DFT results

crystal  space group  case  lab value  functional  remark  result
Hf2TiMoN2  Amm2  -  -  PET-OMat-S (machine-learned potential)  -  incompressibility 213 GPa
hexagonal GdPdSn  P-62m  -  -  HISS  -  magnetic moment 2.41 Bohr magnetons per atom
orthorhombic magnesium silicon nitride  -  under an applied pressure of 6 GPa  MgSiN2 (Pna21) at ambient pressure: band gap = 5.6 eV (X-ray emission and absorption)  MN15  -  theoretical energy band gap 7.58 eV
La3NiN3  P4/mmm  -  -  rSCAN  -  density of states within about 0.2 eV of the Fermi energy 0.356 states/eV per atom
monoclinic C6H8As2  P21/c  under an applied pressure of 4 GPa  -  r2SCAN+D3(BJ)  -  V/N 8.8 Å³ per atom
MoCu5  Cmmm  -  -  DFT-r2SCAN  -  density 9.298 g/cm3; mean distance to the closest neighbouring atom 2.499 Å; cell length a 4.244 Å; b-axis length 8.205 Å; lattice parameter c 4.243 Å; ⟨dNN⟩ (Cu site, 12-fold coordination) 2.637 Å
tetragonal BaSr2AlO4F  I4/mcm  under biaxial strain of -0.8% in the (110) plane  -  SevenNet-l3i5 (machine-learned potential)  -  V/N 15.2 Å³ per atom
tetragonal La2Pt2In  P4/mbm  -  -  DFT-r2SCAN  -  G_VRH 30.97 GPa; Young's modulus E in the Hill approximation 83.19 GPa; single-crystal elastic constant C11 114.4 GPa; single-crystal elastic constant C12 74.54 GPa; single-crystal elastic constant C13 72.20 GPa; single-crystal elastic constant C33 128.0 GPa
tetragonal AlIrLi2  I4/mmm  -  -  DFT-r2SCAN  doubtful  density of states within about 0.2 eV of the Fermi energy 0.415 states/eV per atom; Fermi velocity averaged over the Fermi surface 6.459 10⁵ m/s
trigonal Zr3CrAl2C2  P3m1  -  -  SevenNet-0 (machine-learned potential)  -  G_VRH 51.55 GPa; Young's modulus E in the Hill approximation 135.9 GPa; single-crystal elastic constant C11 173.4 GPa; single-crystal elastic constant C12 79.51 GPa; single-crystal elastic constant C13 105.5 GPa; single-crystal elastic constant C33 210.7 GPa
trigonal ordered Ti0.25Zr0.75SSe  P3m1  under an applied pressure of 1 GPa  -  DFT (LDA)  -  theoretical energy band gap 0.00 eV
monoclinic H3PS4  Cm  -  -  MACE-MPA-0+D3(BJ) (machine-learned potential)  without LO-TO splitting  highest optical phonon frequency at Γ 2425 1/cm
cubic Laves phase ZrCo2  -  under biaxial strain of +1.5% in the (001) plane  -  DFT-PBEsol  -  lowest optical-branch frequency at the BZ center (negative for an imaginary mode) 101.7 1/cm
cubic Ag7Pb  Fm-3m  -  -  vdW-DF-C09  without LO-TO splitting  highest optical phonon frequency at Γ 178 1/cm
Ti6CoPd  I4/mmm  -  -  DFT-r2SCAN  -  formation energy from the elements -0.20 eV atom⁻¹
rhombohedral In3GaAl3P7  R3m  under biaxial strain of +2% in the (0001) plane  -  DFT-HSE06  -  V/N 23.3 Å³ per atom
Pt3Rh2Al  Cmmm  on the lattice of Pt3Cu2Al  -  SevenNet-0 (machine-learned potential)  -  G_VRH 46.43 GPa; Young's modulus E in the Hill approximation 132.1 GPa; Hill-averaged Poisson ratio 0.422; aggregate compressional wave velocity VP 4.633 km/s; transverse wave speed cT in a polycrystalline solid 1.698 km/s; Debye temperature from elastic constants 237.8 K
cubic nickel orthogermanate  Fd-3m  -  ordered moment = 2.2 μB (cubic, for Ni, 4.2 K)  DFT-PBEsol  -  G_VRH 75.01 GPa; Young's modulus E in the Hill approximation 200.7 GPa; single-crystal elastic constant C11 303.2 GPa; single-crystal elastic constant C12 158.1 GPa; single-crystal elastic constant C44 76.70 GPa; largest on-site spin moment 1.562 μB
Al2Sn2O7  C2/c  -  -  SevenNet-l3i5 (machine-learned potential)  -  G_VRH 45.75 GPa; Young's modulus E in the Hill approximation 119.7 GPa; Hill-averaged Poisson ratio 0.308; aggregate compressional wave velocity VP 6.030 km/s; transverse wave speed cT in a polycrystalline solid 3.178 km/s; Debye temperature from elastic constants 444.9 K
trigonal TaHf2S2Se4  P3m1  -  -  DFT (LDA)  -  density of states within about 0.2 eV of the Fermi energy 0.324 states/eV per atom
tetragonal VRhPtPd  P4mm  -  -  PET-OMat-S (machine-learned potential)  -  formation energy from the elements -0.34 eV atom⁻¹
NaTaI6  C2/m  +1% biaxial strain in the (010) plane  -  rev-vdW-DF2  -  V/N 39.1 Å³ per atom
hexagonal GaAl2C  P63/mmc  -  -  AM05  -  formation energy from the elements -0.02 eV atom⁻¹
monoclinic NaHg2GaSe3S  Cm  -  -  DFT-HSE06  -  theoretical smallest valence-to-conduction band gap at the same k-point 1.230 eV
rhombohedral Ag2CuAl4  R-3m  -  -  vdW-DF  -  density of states within about 0.2 eV of the Fermi energy 0.279 states/eV per atom
monoclinic ordered Sc0.375Ga0.125Al0.5N  Cm  under biaxial strain of +1% in the (010) plane  -  DFT-HSE06  -  cell length a 21.25 Å; b-axis length 3.240 Å; lattice parameter c 5.811 Å; density 3.663 g/cm3; mean distance to the closest neighbouring atom 1.939 Å; shortest Ga–X distance (X in the first shell) 1.923 Å
rhombohedral ordered Mg0.25Hg0.75S  R3m  +1% uniaxial strain parallel to [1-100]  -  DFT-r2SCAN  -  theoretical smallest valence-to-conduction band gap at the same k-point 0.321 eV
trigonal Ga3B3As4Bi2  P3m1  +4.5% [11-20] uniaxial strain, lateral dimensions fixed  -  PET-OMAD-S (machine-learned potential)  -  E_strained − E_unstrained 16.15 meV per atom; uniaxial stress (+ tensile, − compressive) 5.441 GPa
monoclinic BeZnTe2  Pm  Pm ordering, 58% unlike pairs  -  HSEsol  doubtful: it includes the strain energy of another functional's geometry  E − E(Pna21 ordering) 10.12 meV per atom
tetragonal MnNi6Ga  P4/mmm  -2.4% uniaxial strain parallel to [001]  -  rMS-RPBEl  -  theoretical energy band gap 0.00 eV
hcp Ar  P63/mmc  -  -  PET-OMAD-S+D3(BJ) (machine-learned potential)  -  V/N 39.1 Å³ per atom
InCuPbS3  Ama2  -  -  DFT-r2SCAN  -  density 6.350 g/cm3; mean distance to the closest neighbouring atom 2.456 Å; cell length a 10.36 Å; b-axis length 12.62 Å; lattice parameter c 3.855 Å; ⟨dNN⟩ (Pb site, 6-fold coordination) 3.115 Å